{"formula": "Sr3AlSb3", "sg": "No. 62", "xc": "r2SCAN+rVV10", "electron mass (along b) [m_e]": 0.15, "electron mass (along a) [m_e]": 0.82, "electron mass (along c) [m_e]": 2.0}
{"formula": "NaPaGeO5", "sg": "No. 15", "xc": "r2SCAN", "electron mass (along c) [m_e]": 25}
{"formula": "BiAlTeO6", "sg": "P312", "xc": "r2SCAN", "electron mass (in the ab plane) [m_e]": 0.65, "electron mass (along c) [m_e]": 0.83}
{"formula": "Mg2Sc3TiS8", "sg": "R-3m", "xc": "r2SCAN", "electron mass (in the ab plane) [m_e]": 0.91, "electron mass (along c) [m_e]": 0.61}